[SevenNet-0+D3(BJ) (machine-learned potential)] Cs1 F7 Sc2 (Cmmm), neutral missing fluorine atom (site 3 of 3), 30-atom host supercell, chemical potentials taken from the elemental phases: energy of formation = 4.35 eV
[PET-MAD-S 1.6 (machine-learned potential)] Zr2MoCu (Fm-3m), neutral Mo vacancy, 32-atom cell, from the pure elements: energy of formation = 0.66 eV
[r2SCAN+SOC] Pd3 Pt5 (P4/mmm), neutral missing palladium atom (site 2 of 2), Pt-rich limit, 32-atom supercell (remark: doubtful: it includes the strain energy of another functional's geometry): energy of formation = 1.05 eV
[MS-PBEl] Bi2 In1 Sr1 (P4/mmm), neutral missing indium atom, 32-atom host supercell, chemical potentials taken from the elemental phases (remark: doubtful: it includes the strain energy of another functional's geometry): energy of formation = 0.36 eV
[r2SCAN+D3(BJ)] ordered In₀.₂₅Ga₀.₇₅Se₀.₈₇₅S₀.₁₂₅ (P3m1), neutral antisite gallium on the indium sublattice (site 1 of 2), 48-atom host supercell, chemical potentials taken from the elemental phases: energy of formation = -0.22 eV
[r2SCAN] Ga9 Sr1 Zn3 (P1̄), neutral missing gallium atom (next to 10 Ga, 1 Sr and 3 Zn), 26-atom host supercell, chemical potentials taken from the elemental phases (remark: doubtful: it includes the strain energy of another functional's geometry): energy of formation = 0.12 eV
[PBEsol] Ga1 Ir1 Mn1 Pt1 (I4̄m2), neutral missing gallium atom, 32-atom host supercell, chemical potentials taken from the elemental phases: energy of formation = 2.53 eV
[LDA] Ga3 Sn1 V12 (Pmmm), neutral missing vanadium atom (site 4 of 5), 32-atom host supercell, chemical potentials taken from the elemental phases (remark: doubtful: it includes the strain energy of another functional's geometry): energy of formation = 2.01 eV